Simulation summary

| compound | system | functional | remark | quadrupole coupling C_Q of ¹⁷O [MHz] | field-gradient asymmetry η |
|---|---|---|---|---|---|
| amorphous InGaZnO_x (In/Ga/Zn molar ratio 5/1/3) | O atom (bonded to 4 In; 3.76 Å from the defect) at an O vacancy (charge +2; the missing O was bonded to 1 In and 3 Zn; nearest metals Zn at 2.2 Å, In at 2.2 Å, Zn at 2.3 Å, Zn at 2.3 Å and In at 2.8 Å) | r²SCAN | such values missed their lab check; a learned potential made the glass | 2.32 | 0.16 |